- Y₂ZnCrO₆ (P1̄, no. 2): DFT-HSE06 computed energy gap 2.26 eV
- Sr₂Pd₃CuGe₄ (P4̄m2, no. 115): DFT-r2SCAN modulus of rigidity (G) 35.6 GPa, Young's modulus of elasticity 93.5 GPa, Poisson's ratio (μ) 0.31, ρ 7.20 g/cm³, bulk modulus under hydrostatic loading 83.4 GPa, universal anisotropic index 0.35
- Ba₂ZnRhO₆ (Fm3̄m, no. 225): DFT-r2SCAN mean Bader charge on barium atoms 1.61 e, mean Bader charge on zinc atoms 1.43 e, mean Bader charge on rhodium atoms 1.94 e, mean Bader charge on oxygen atoms -1.10 e
- C₉H₁₃ClN₂O₆ (P2₁, no. 4): r2SCAN+rVV10 computed smallest direct gap 2.88 eV
- RbSnF₃ (P2₁/c, no. 14): DFT-r2SCAN shortest Sn–F bond length 2.02 Å, shortest Rb–F bond length 2.75 Å
- HfTa2Cr8Al (P3m1): DFT-r2SCAN small-sphere absorption in water over the 400–700 nm range 8.8 μm²/μm³, small-sphere absorption in water over the 700–1350 nm range 3.0 μm²/μm³
- BaNpCl₆ (R3̄, no. 148): r2SCAN+rVV10 shifted to the HSE06 gap refractive index perpendicular to the c axis at 589 nm 1.77, n (E ∥ c, λ = 589 nm) 1.76
- TlSn₂Cl₅ (I4/mcm, no. 140): r2SCAN+rVV10 zz component of the Tl electric-field-gradient tensor in its principal axis system 1.16 ×10²¹ V/m², EFG asymmetry parameter η at the Tl site 0.00, zz component of the Sn electric-field-gradient tensor in its principal axis system 13.4 ×10²¹ V/m², EFG asymmetry parameter η at the Sn site 0.79